[HSE06 + SOC] Na2CuP [Cmcm]: undoped conductivity over relaxation time (600 K) = 1.3e-05 ×10¹⁸ per Ω m s, undoped conductivity over relaxation time (900 K) = 0.0019 ×10¹⁸ per Ω m s
[r2SCAN + SOC] ordered Cd0.2Zn0.8Se [No. 160]: undoped conductivity over relaxation time (600 K) = 1.3e-05 ×10¹⁸ per Ω m s
[HSE06 + SOC] MoV2O8 [No. 12]: undoped conductivity over relaxation time (best conducting, 600 K) = 0.012 ×10¹⁸ per Ω m s, undoped conductivity over relaxation time (best conducting, 900 K) = 0.27 ×10¹⁸ per Ω m s, undoped conductivity over relaxation time (second, 600 K) = 0.010 ×10¹⁸ per Ω m s, undoped conductivity over relaxation time (second, 900 K) = 0.23 ×10¹⁸ per Ω m s, undoped conductivity over relaxation time (third, 600 K) = 2.7e-05 ×10¹⁸ per Ω m s, undoped conductivity over relaxation time (third, 900 K) = 0.00072 ×10¹⁸ per Ω m s
[r2SCAN + SOC] CdZn4Te5 [P3m1]: undoped conductivity over relaxation time (a, 600 K) = 2.5e-05 ×10¹⁸ per Ω m s, undoped conductivity over relaxation time (c, 600 K) = 1.5e-05 ×10¹⁸ per Ω m s, undoped conductivity over relaxation time (c, 900 K) = 0.00089 ×10¹⁸ per Ω m s